monoclinic Li<sub>2</sub>Ga<sub>2</sub>Se<sub>3</sub>S (space group Cm)
functional: r²SCAN
remark: doubtful: it includes the strain energy of another functional's geometry
energy of mixing from LiGaS2 and LiGaSe2 in the R3m structure: 30.31 meV/atom